DFT results

Task: estimate the DFT-r2SCAN result for fluorite-type magnesium dihydride.
Answer: bulk elastic modulus 64 GPa
In the lab, MgH2 (distorted CaF2 type) shows a bulk modulus of 47.4 GPa.

Task: estimate the rev-vdW-DF2 result for hexagonal ZnSnSSe (space group P6<sub>3</sub>mc, #186) (+0.5% equibiaxial strain in (0001)).
Answer: V/N 26.9 Å³/atom

Task: estimate the DFT-HSE06 result for NbCrMo4 (space group Cmmm).
Answer: ΔE<sub>f</sub> 0.19 eV atom⁻¹

Q: What does rSCAN give for MgAgInTe3 (space group Cm)?
A: The theoretical minimum direct energy gap is 0.765 eV.

Task: estimate the DD-r2SCANH result for trigonal InAl<sub>5</sub>As<sub>4</sub>P<sub>2</sub> (space group P3m1, #156) (at 4 gigapascals).
Answer: E<sub>onset</sub> (α = 10 μm⁻¹) 3.758 eV, reflectance at 589 nm 24.68 %, refractive index n (λ = 589 nm) 2.975, extinction coefficient at 589 nm 0.000, refractive index n (λ = 193 nm) 2.156 and extinction coefficient at 193 nm 3.089

Q: What does DFT-HSE06 give for rhombohedral Pb<sub>2</sub>Si<sub>7</sub>C (space group R3m, #160)?
A: The theoretical bandgap energy is 0.00 eV.

Q: What does HSE06@PBE give for rhombohedral TlInB<sub>2</sub>O<sub>6</sub> (space group R-3, #148) (-3% equibiaxial strain in (11-20))?
A: The theoretical minimum direct energy gap is 3.949 eV.

Q: What does AM05 give for tetragonal MgSc<sub>2</sub>Fe (space group P4/mmm, #123) (+1% equibiaxial strain in (001))?
A: The V/N is 19.0 Å³/atom.